## cubic Au in Fm-3m, no. 225, free-standing 0.71 nm thick (111) film, 3-layer slab
r2SCAN results
density of states at the Fermi level: 0.305 states/(eV atom)

## orthorhombic TiSi2 in Fddd, no. 70, free-standing 1.7 nm thick (001) film, a < b < c, 8 atomic layers thick, ordered F adlayer on the top surface at 5.1 atoms/nm²
r2SCAN results
density of states at the Fermi level (per atom of the conductor): 0.340 states/(eV atom)